- TaSi5C6 [P3m1], neutral silicon on the tantalum site, supercell size: 48 atoms: PBEsol average DOS within approximately ±0.4 eV of the Fermi level 0.128 states/eV per atom
- tungsten molybdenum silicide (WMoSi4) [Cmme]: WC average DOS within approximately ±0.4 eV of the Fermi level 0.118 states/eV per atom
- Ta2WPtSiGe3 [Pm]: PBE average DOS within approximately ±0.4 eV of the Fermi level 0.617 states/eV per atom
- Fe-Pt-Pd compound Fe4Pt3Pd [Cmmm], nickel atom occupying a platinum lattice site (next to 8 Fe, 2 Pd and 2 Pt), Ni doping level: 16.7%: PBE average DOS within approximately ±0.4 eV of the Fermi level 0.765 states/eV per atom, spin polarization ratio near the Fermi energy -47.71 %, net μ_spin per cell 26.34 μB, highest spin moment of any atom 2.905 μB
- titanium tantalum telluride (TiTaTe4) [P-3m1], neutral tantalum on the tellurium site (next to 3 Ta), supercell size: 24 atoms: vdW-DF-C09 average DOS within approximately ±0.4 eV of the Fermi level 0.575 states/eV per atom
- TaMo3S8 [P-6m2], Re substituting for Mo (site 1 of 2), 1 in 9: r2SCAN+rVV10 average DOS within approximately ±0.4 eV of the Fermi level 0.275 states/eV per atom
- W-Re compound W6Re [P-1], molybdenum atom occupying a rhenium lattice site, 1/4 substitution: LDA average DOS within approximately ±0.4 eV of the Fermi level 0.600 states/eV per atom
- titanium hafnium selenide (TiHfSe4) [P-3m1], aluminum atom occupying a hafnium lattice site, 1/4 substitution: LDA average DOS within approximately ±0.4 eV of the Fermi level 0.280 states/eV per atom
- HfTaSe4, sheet: PBEsol average DOS within approximately ±0.4 eV of the Fermi level 0.372 states/eV per atom
- Cr3Si-type Mo3Os, neutral osmium on the molybdenum site, supercell size: 32 atoms: PBEsol average DOS within approximately ±0.4 eV of the Fermi level 0.956 states/eV per atom
- C15 SrPd2, silver atom occupying a palladium lattice site, 1/16 substitution: PBEsol average DOS within approximately ±0.4 eV of the Fermi level 0.450 states/eV per atom
- ZrNbCN [P4/mmm], phosphorus atom occupying a carbon lattice site, at a (001) biaxial strain of +3.6% (ordered structure's axes), site fraction 1/8: PBEsol average DOS within approximately ±0.4 eV of the Fermi level 0.372 states/eV per atom
- C15 CaPd2 [Fd-3m], neutral palladium vacancy, supercell size: 24 atoms: PBE average DOS within approximately ±0.4 eV of the Fermi level 0.494 states/eV per atom
- Hf2CSi [Imm2], tin atom occupying a silicon lattice site, Sn doping level: 25%: LDA+SOC average DOS within approximately ±0.4 eV of the Fermi level 0.630 states/eV per atom
- LaPd2Ga3 [P6/mmm]: r2SCAN average DOS within approximately ±0.4 eV of the Fermi level 0.396 states/eV per atom
- titanium tantalum carbide (TiTa3C4) [Pmmm], niobium atom occupying a tantalum lattice site (site 2 of 2), 1/12 substitution: r2SCAN average DOS within approximately ±0.4 eV of the Fermi level 0.293 states/eV per atom
- Mg-Al-In compound Mg2AlIn [P2/m], neutral aluminum vacancy, supercell size: 32 atoms: LDA average DOS within approximately ±0.4 eV of the Fermi level 0.391 states/eV per atom
- ZrBr3 (zirconium tribromide) [P6_3/mcm], neutral zirconium vacancy, supercell size: 24 atoms: LDA (remark: doubtful: the average over energy may be far from the value at the Fermi level itself, and can even change the other way) average DOS within approximately ±0.4 eV of the Fermi level 0.019 states/eV per atom
- SnSi4C3Ge2 [Cm], boron atom occupying a carbon lattice site (site 1 of 3), B doping level: 16.7%: PBEsol average DOS within approximately ±0.4 eV of the Fermi level 0.190 states/eV per atom
- Ni-Cu-Al compound NiCuAl2 [P4/mmm], neutral copper on the aluminum site, supercell size: 32 atoms: PW91 average DOS within approximately ±0.4 eV of the Fermi level 0.276 states/eV per atom
- SnGe6Si3 [R3m], gallium atom occupying a germanium lattice site (site 3 of 6), 1/18 substitution: r2SCAN average DOS within approximately ±0.4 eV of the Fermi level 0.098 states/eV per atom
- hcp indium [P6_3/mmc], substitutional vanadium impurity, 1/36 substitution: r2SCAN average DOS within approximately ±0.4 eV of the Fermi level 0.506 states/eV per atom, spin polarization ratio near the Fermi energy 7.46 %, net μ_spin per cell 3.623 μB, highest spin moment of any atom 3.179 μB
- cobalt nickel silicide (CoNiSi4) [P4/mmm], arsenic atom occupying a silicon lattice site, 25% As-doped, under -1% (001) epitaxial strain: LDA average DOS within approximately ±0.4 eV of the Fermi level 0.308 states/eV per atom
- copper zinc oxide (CuZnO2) [R3m]: vdW-DF-cx average DOS within approximately ±0.4 eV of the Fermi level 0.648 states/eV per atom